Computed values

At the rev-vdW-DF2 level, the band of the Si-B stretch of BH2 bonded to Si (one mode per cell) at the reacting site after the step BH3(g) → BH2* + H* (at two neighbouring top atoms (bare Si and bare Si)) on (111)-oriented silicon with hydrogen surface termination outside the reaction site (1.2 nm² surface cell) (remark: the product may have lower forms) shows a mean length of the stretching bonds of 1.980 Å.
According to DFT-r2SCAN, a Zn atom (bonded to 4 O; 3.83 Å from the defect) at interstitial H (charge -1; as H on metal; nearest metals In at 1.9 Å, In at 1.9 Å, Ga at 3.2 Å, Ga at 3.3 Å and Ga at 3.3 Å) in amorphous oxide with a metal composition of In:Ga:Zn = 3:1:1 (remark: not checked against measurements; a learned potential made the glass; usually not the lowest form at this charge; without the cell's charged background, about 0.2 eV higher per unit of positive charge; with the core hole its sign may differ) has an initial-state Zn 1s binding-energy shift (relative to its element's mean in the defect-free film) of -0.55 eV and an initial-state Zn 1s binding-energy shift (relative to the same atom without the defect) of -0.06 eV.
At the r2SCAN-D4//ωB97X-D3(BJ) level, the gas-phase ion-pair formation e⁻ + W(CO)4(PMe3) → W(CO)4⁻ + PMe3⁺ + e⁻ (remark: not checked against measurements) shows a thermochemical threshold energy at 0 K of 7.59 eV.
According to r2SCAN+rVV10, the reaction HCl(g) → Cl(surface) + 1/2 H2(g) on initially unpassivated palladium (111) surface with chlorine adsorbed to an areal density of 3.8 atoms/nm² (0.79 nm² supercell) (remark: this method missed its lab check; its electronic state is in doubt; r2SCAN+rVV10's magnetism here may be an artefact) has a mean reaction energy (from zero up to this coverage) of -1.15 eV.
According to harmonic transition-state theory on r2SCAN+rVV10//rev-vdW-DF2, the reaction Co(CO)3(NO)* → Co(CO)2(NO)* + CO* on Al/Co-terminated CoAl(110) precovered with 3.3 C2H5 per nm² (0.91 nm² cell) (remark: the same calculation in rev-vdW-DF2 missed its lab check on clean surfaces' barriers; the saddle has no imaginary mode on a rigid slab; the slab's lower magnetic state isn't used; may be too fast, as any rise to the separated fragments isn't counted; further bonds break past the saddle) has a log10 of the reaction probability per collision from the gas (300 °C, if the layer doesn't block it) of 0.0.
According to DFT-HSE06, interstitial As in rhombohedral LaAlO3 (R-3c) (remark: a lower state may be missing; the guest may have taken a host atom's site; this method missed its lab check) has a highest stable charge of 5 e and a lowest stable charge of -3 e.
At the HSE06 on r2SCAN geometries level, a Ga atom (bonded to 5 O at 1.85 to 2.23 Å) in amorphous In-Ga-Zn oxide (In:Ga:Zn = 2:3:1) (defect-free, quenched sample 6) (remark: such values missed their lab check; a learned potential made the glass) shows a quadrupole coupling C_Q of ⁷¹Ga of -21.5 MHz.
At the r2SCAN+rVV10 on rev-vdW-DF2 geometries level, an ordered monolayer of the carboxylic acid C12H22O2 (R-COOH → RCOO* + ½ H2, R = undec-10-enyl) on clean gold (111) surface (remark: this kind of calculation missed its lab check; without the herringbone reconstruction) shows a packing density with the lowest energy per molecule (out of 3.92, 4.58 and 5.49) of 5.49 molecules/nm².
According to rev-vdW-DF2//r2SCAN+rVV10, the etch reaction LaCl3(s) + 3 H(Me2amd)(g) → La(Me2amd)3(g) + 3 HCl(g) (Me2amd = N,N'-dimethylacetamidinate) of LaCl3 (bulk) (P63/m) (remark: only r2SCAN+rVV10 has a lab check's verdict) has an overall reaction energy per atom removed of 4.68 eV.
According to rev-vdW-DF2, the band of the Sn-Cl stretch of Cl bonded to Sn (one mode per cell) at the reacting site after the step HfCl4 → HfCl3* + Cl* on bare SnO2(110) in the rutile structure (1.3 nm² surface cell) (remark: such values missed their lab check in r2SCAN+rVV10; the product may have lower forms; less sure, as it couples to atoms that were held) has a harmonic wavenumber of 333 cm-1.
According to RPBE//r2SCAN+rVV10, the reaction O-H* + O-ZrBr3* → (O)2ZrBr2* + HBr (later ligand exchange; following O-H* + ZrBr4 → O-ZrBr3* + HBr; the grafted Zr is bonded to two O and one OH of the surface) on hydroxylated (-111) surface of monoclinic ZrO2, bearing 4.5 bridging OH groups per square nanometre (1.33 nm² supercell) (remark: r2SCAN+rVV10 missed its lab check on barriers; may be largely strain; the saddle may be that of another motion) has an activation barrier (from an intermediate) of 1.35 eV, a reverse barrier (from an intermediate) of 1.38 eV and an overall barrier (largest rise from any state to a later one, desorption included) of 1.40 eV.
According to collision-limit rate theory on PW6B95-D3(BJ)//ωB97X-D3(BJ), the gas-phase abstraction SiH(N(CH3)2)3 + Br → SiH(N(CH2)(CH3))(N(CH3)2)2 + HBr (remark: no saddle was found, and the real rate may be far lower) has a log10 of an upper bound on the rate constant in cm³ molecule⁻¹ s⁻¹ (100 °C, high-pressure limit) of -9.7, a log10 of an upper bound on the rate constant in cm³ molecule⁻¹ s⁻¹ (200 °C, high-pressure limit) of -9.6, a log10 of an upper bound on the rate constant in cm³ molecule⁻¹ s⁻¹ (300 °C, high-pressure limit) of -9.5 and a log10 of an upper bound on the rate constant in cm³ molecule⁻¹ s⁻¹ (400 °C, high-pressure limit) of -9.4.
At the optB88-vdW//rev-vdW-DF2 level, Al(N(CH3)2)I2 adsorbed on Al/Cu-terminated η2-CuAl(001) (axes b < c < a) (remark: the same calculation in rev-vdW-DF2 missed its lab check) shows an adsorption energy (negative if bound) of -2.91 eV and a formation energy (against Al(s), CH4(g), NH3(g), HI(g) and H2(g)) of -3.50 eV.
According to binary-encounter-Bethe (BEB) theory on G0W0 levels//ωB97X-D3(BJ), gaseous Mg(O2CH) (name: (formato)magnesium) (remark: this method missed its lab check) has a peak total electron-impact ionization cross section of 7.89 Å².
At the RPBE//rev-vdW-DF2 level, the splitting of adsorbed SiHF2 into adsorbed SiF2 and one hydrogen adatom on the silicon-terminated (210) face of HfSi (axis lengths b < c < a) (remark: not checked against measurements) shows a reaction energy (each species adsorbed separately) of 0.14 eV.
According to RPBE, a lone Zr adatom at a square-microfaceted A step on Cu(111) (remark: the same calculation in r2SCAN+rVV10 missed its lab check on metal adatoms; the adatom is metastable, as it's lower once it enters or rearranges the surface) has an adsorption energy at the step's foot, from the free atom (negative if bound) of -4.673 eV.
According to rev-vdW-DF2, an ordered monolayer of the thiol C10H5F17S (R-SH → RS* + H*, R = 1H,1H,2H,2H-perfluorodecyl, H* on a surface anion) on unfunctionalized MgO(100) (molecules packed at 2.84 per nm², 1 to a cell) (remark: this kind of calculation missed its lab check; protons moved, so the layer isn't quite the equation's product) has a monolayer thickness (from the uncoated surface's top atom to the molecules', not counting H) of 12.3 Å.
At the RPBE + transition-state theory with a kT/h prefactor level, a Si dangling bond (backed by three O) near the interface of SiO2 on Si(001) (model 3) (3.6 Å into the amorphous SiO2 from interface 2, total charge 0, reaction: Si-H + H2O → Si-OH + H2) (remark: one path at one site in one model; not checked against measurements) shows a log10 of the zero-point-corrected forward rate per second (at 125 °C) of -3.0, a log10 of the zero-point-corrected forward rate per second (at 400 °C) of 3.7, a log10 of the zero-point-corrected reverse rate per second (at 125 °C) of -14.0 and a log10 of the zero-point-corrected reverse rate per second (at 400 °C) of -2.8.
At the LDA on r2SCAN+rVV10 geometries level, La substituting for Hf paired with an O vacancy at the 180° domain wall on (100) in polar orthorhombic (Pca2₁) HfO2 (tetragonal pattern reversed, polar layers in register, charge +1, defect at (0, 0, 0) and (-0.25, -0.25, 0.25) in the non-polar parent cell, 3-fold O site, one defect per 51 Å² of wall) (remark: not checked against measurements; the wall slides freely from some places; the wall is held partway through a step, so it depends on the defects' spacing; uncorrected for its images' field, which can attract the wall) shows a binding energy to the wall (positive if they attract) of 1.001 eV.
At the PBEsol on r2SCAN geometries level, vacancy-mediated migration of K in cubic ScAl (No. 221) (substituting for Sc, as a complex with a vacant Sc site) (remark: not checked against measurements; the whole cell distorts, so it may depend on the cell's size; an upper bound; activation energies built on it missed their lab check) shows a migration barrier (in all three dimensions) of 1.92 eV and a top of the highest hop in which the guest moves (above the lowest guest-vacancy pair) of 1.22 eV.
According to r2SCAN+rVV10, the band of the antisymmetric Si-C stretch of CH3 bonded to Si (mixed with the rock of CH3 bonded to Si; 3 modes per cell) on TMS-functionalized SiO2(101) (α-cristobalite, 2.4 OTMS and 2.4 OH per nm²) (1.6 nm² surface cell) (remark: one of several forms of this termination; less sure, as it couples to atoms that were held) has a share of the named motion in the band of 45 %.
At the DFT-r2SCAN level, vacancy-mediated migration of Zr in hexagonal TiB2 (No. 191) (substituting for Ti, as a complex with a vacant Ti site) shows a Bader charge of Zr (in the lowest state) of 1.68 e, a magnetic moment of Zr (in the lowest state) of 0 μB, a relaxation volume (in the lowest state) of 4.1 Å³, a shortest Zr-B distance (in the lowest state) of 2.40 Å and a shortest Zr-Ti distance (in the lowest state) of 3.01 Å.
According to DFT-PBEsol, the band of the bend of OH bonded to Ga and In (the lower in wavenumber of 2 such; one mode per cell) at the reacting site before the step O-H* + O-MoO2Cl* → (O)2MoO2* + HCl (earlier: MoO2Cl2 binds at O-H and loses Cl as HCl) on amorphous InGaZnO4 surface with 6.9 OH groups per nm² (1.2 nm² surface cell) (remark: not checked against measurements; one small patch, and a learned potential made the glass) has an infrared intensity (per cell, field normal to the surface) of 2.9 km/mol.
At the r2SCAN with half a core hole level, the mean spectrum of 8 random O atoms in amorphous oxide with a metal composition of In:Ga:Zn = 1:1:4 (pristine, quenched model 5, 1 eV broadening, energies calibrated against the measured ZnO peak) (remark: such values missed their lab check; a learned potential made the glass) shows an onset of the O K-edge absorption (where the cross-section reaches 0.25 Mb) of 531.88 eV, a centroid of the O K-edge absorption (over 528 to 548 eV) of 538.84 eV and a peak energy of the O K-edge absorption (the only peak) of 536.8 eV.
According to CCSD(T) with measured sublimation enthalpies, the reaction Ir(hfac)(CO)2(g) + 10 H2O(g) → Ir(s) + 7 CO2(g) + 15/2 H2(g) + 6 HF(g) (hfac: hexafluoroacetylacetonate) has a reaction enthalpy at 298 K of -0.51 eV.
According to DFT-HSE06, the Al-N pair (Al_Ge–N_O) in argutite (GeO2) (charge +1, spin 1/2, about C1 symmetry, nucleus: O with 1 N at 1.42 Å, 1 Al at 1.97 Å and 1 Ge at 2.03 Å, 1.42 Å from the atom with the most spin) (remark: this charge is never the stable one) has an isotropic ¹⁷O hyperfine coupling a of -9.20 MHz, an axial ¹⁷O hyperfine coupling b (A∥ = a + 2b) of -14.7 MHz, a quadrupole coupling eQVzz/h of ¹⁷O of -12.7 MHz, a field-gradient asymmetry η of 0.48, a net spin on the atom (in its Voronoi cell) of 0.068 electrons and a net s spin on the atom (in its PAW sphere) of 0.001 electrons.
At the LAK on r2SCAN+rVV10 geometries level, MoTe2 (2H polytype, P63/mmc) containing 5.4×10²⁰ Ti atoms per cm³ on 4.17% of its Mo lattice sites (bulk layered, fixed cell of the undoped crystal (r2SCAN+rVV10), periodic neutral dopants, C2v site, SOC excluded) (remark: not checked against measurements; another form is close in energy, and other methods may prefer it) shows a shift on doping of the fourth-lowest level into which the valence band edge splits (minority spin) of 0.323 eV and a spectral weight of the fourth-lowest level into which the valence band edge splits (minority spin) of 43 %.
According to rev-vdW-DF2, solid C7H21B3ClN5 (SMILES CN(C)B1N(C)B(Cl)N(C)B(N(C)C)N1C) (molecular crystal, space group P21/c, 4 formula units per primitive cell) (remark: this method missed its lab check on differences between like compounds; this functional's sublimation energies depend on the pseudopotentials) has a static sublimation energy (no vibrations) of 116.3 kJ/mol, a sublimation enthalpy at 298 K (estimated as the static energy minus 2RT) of 111.3 kJ/mol, an energy to separate the crystal into unrelaxed molecules of 118.6 kJ/mol and an energy change of a free molecule on relaxing from its shape in the crystal of -2.3 kJ/mol.
According to DFT-HSE06, a Zr atom (bonded to 6 O at 2.01 to 2.24 Å; 2.4 Å from the defect's centre; 1.5 Å into the orthorhombic Hf0.5Zr0.5O2 from the interface) at an O vacancy (charge +2; at the interface) in a stack of layer of (100)-oriented o-Hf0.5Zr0.5O2 with an amorphous Al2O3 underlayer (remark: one small model of the interface; the alloy is an ordered stand-in) has an intrinsic-atomic-orbital (IAO) charge of Zr (ground state) of 1.60 e.
According to LAK on r2SCAN geometries, a Zn atom (bonded to 4 O; 3.47 Å from the defect) at an O vacancy holding one H (charge -1; as H on metal; the missing O was bonded to 1 Ga and 3 Zn; nearest metals Ga at 1.6 Å, Zn at 1.8 Å, Zn at 2.1 Å, Zn at 2.7 Å and Ga at 3.2 Å) in a-GaZnO (Ga:Zn = 1:5) (remark: such values missed their lab check; a learned potential made the glass; metals trap two of the electrons, and in HSE06 such forms are almost never as stable as charge +1) has a quadrupole coupling C_Q of ⁶⁷Zn of -16.2 MHz.
At the optB86b-vdW on r2SCAN geometries level, vacancy-mediated migration of Sn in cubic HfN (No. 225) (N sublattice, paired with V_N, rich limits at the elemental references or the onset of spontaneous vacancy formation, other compounds not considered) (remark: the same calculation in r2SCAN missed its lab check; diffusion in real samples may be far faster) shows an activation energy of diffusion with equilibrium vacancies (Hf-rich) of 2.83 eV and an activation energy of diffusion with equilibrium vacancies (N-rich) of 4.49 eV.
According to r2SCAN+rVV10, the reaction O-H* + SnCl4 → O-SnCl3* + HCl (first ligand exchange) on ZnO(0001) (wurtzite, hydroxylated, 5.6 bridging OH per nm²) (cell area 1.08 nm²) (remark: not checked against measurements; other bonds change too; the polar slab has an unscreened field) has an adsorption energy before reaction (negative if bound) of -3.01 eV, a reaction energy (from the separated reactants to the separated products) of -1.35 eV, a reaction energy (from the separated reactants to the adsorbed products, before desorption) of -2.04 eV and a desorption energy of the gaseous product of 0.69 eV.